PET-OMat-S (machine-learned potential) gives LiYPdGe in F-43m a ΔHf of -0.7 eV/atom.

r2SCAN predicts that GaPt2Zn in I4/mmm has a ΔHf of -0.6 eV/atom.

r2SCAN predicts that InLaMg2Si in I4mm has a ΔHf of -0.4 eV/atom.

PET-OMat-S (machine-learned potential) gives MoSnS2Te2 in C2 a ΔHf of -0.2 eV/atom.

mBEEF predicts that Ge2MoNb in P3m1 (remark: doubtful: it includes the strain energy of another functional's geometry) has a ΔHf of -0.2 eV/atom.

PBEsol gives Ag2AuNi in R3m a ΔHf of 0.1 eV/atom.

r2SCAN gives STe2Zn3 in C222 a ΔHf of -0.5 eV/atom.

SOGGA gives Al2C4Mo3W3 in P-3m1 a ΔHf of 0.0 eV/atom.

PET-OMAD-S (machine-learned potential) gives AlCTaTi in P-3m1 a ΔHf of -0.7 eV/atom.

r2SCAN gives Al2S2Se2Sr in Cccm a ΔHf of -1.6 eV/atom.

r2SCAN predicts that BaSr in Pmmn has a ΔHf of 0.0 eV/atom.

LDA predicts that Ca2In4OS7 in R3m (remark: doubtful: it includes the strain energy of another functional's geometry) has a ΔHf of -1.2 eV/atom.

r2SCAN gives aluminum phosphate (AlPO4) in I-4 a ΔHf of -2.9 eV/atom. In experiments on AlPO4 (phase not stated), the formation enthalpy is -1733.8 kJ/mol, or -2.9949 eV/atom (single crystal, 298 K).

PET-MAD-S 1.6 (machine-learned potential) predicts that Ca2HgNSb in P4/mmm has a ΔHf of -0.7 eV/atom.

LDA gives AlLaMgY in F-43m a ΔHf of -0.3 eV/atom.

r2SCAN predicts that CdHgSTe in Pmm2 has a ΔHf of -0.5 eV/atom.

optB88-vdW predicts that CuGaIrPd in F-43m has a ΔHf of -0.3 eV/atom.

r2SCAN+rVV10 predicts that AgCuIn2Ni2 in P3m1 has a ΔHf of 0.0 eV/atom.

PET-MAD-S 1.6+D3(BJ) (machine-learned potential) gives AlInTe3 in C2/m a ΔHf of -0.4 eV/atom.

r2SCAN gives RhTi3 in Pm-3n a ΔHf of -0.4 eV/atom.

PBEsol predicts that MgPb4Se2Te3 in R3m has a ΔHf of -0.5 eV/atom.

r2SCAN predicts that CaIrPd in Imma has a ΔHf of -0.6 eV/atom.

HSE06 gives HfN2Nb in P-6m2 (superlattice with a 3 + 3 repeat) (remark: doubtful: it includes the strain energy of another functional's geometry) a ΔHf of -1.5 eV/atom.

PBEsol gives Al2GaLuO6 in R3m a ΔHf of -2.8 eV/atom.

rVV10 gives B2F8V in C2/m a ΔHf of -2.8 eV/atom.

r2SCAN gives AuCuPdSn2 in P3m1 a ΔHf of -0.2 eV/atom.

r2SCAN+rVV10 gives NTiW in P31m a ΔHf of -1.0 eV/atom.

optB88-vdW predicts that Hf3Sn2Ta3 in R32 has a ΔHf of -0.1 eV/atom.

HSE06 gives Si2Ti2Zr in P4/mbm a ΔHf of -0.8 eV/atom.

r2SCAN predicts that AsI3Zn3 in Pm has a ΔHf of -0.6 eV/atom.

PET-OMAD-S (machine-learned potential) gives As2Au2Sr in I4/mmm a ΔHf of -0.5 eV/atom.

HSE06+D3(BJ) predicts that CuS3Si in Pmma has a ΔHf of -0.5 eV/atom.